DFT results

Compound; System; Functional; Remark; Result
(101) face of alpha-cristobalite SiO2 carrying 4.9 hydroxyls per square nanometre as single silanols; Al atom (bonded to 2 C and Cl, and to O of the surface) of intact adsorbed AlMe2Cl, adsorbate coverage of 0.61 per nm²; r²SCAN+rVV10; -; "shortest Al-C bond distance 1.94 angstrom; length of the longest aluminum–carbon bond 1.96 angstrom; bond length d(Al-Cl) 2.22 angstrom; interatomic distance of the Al-O bond (adsorbate to substrate) 1.93 angstrom; z − z(top heavy atom of the adsorbate-free surface) 1.8 angstrom"
hydroxylated α-Al2O3(0001), with 15.3 bridging OH per nm²; "Al atom (in C4H10Al; bonded to 2 C, and to 2 O of the surface) of the adsorbed product of the step O-H* + AlEt3 → O-AlEt2* + C2H6, coverage 0.73 per nm²"; r²SCAN+rVV10; the product may have lower forms; "shortest Al-C bond distance 2.00 angstrom; length of the longest aluminum–carbon bond 2.01 angstrom; shortest Al(adsorbate)–O(surface) bond length 1.78 angstrom; longest Al–O(surf) bond length 1.89 angstrom; z − z(top heavy atom of the adsorbate-free surface) 1.4 angstrom"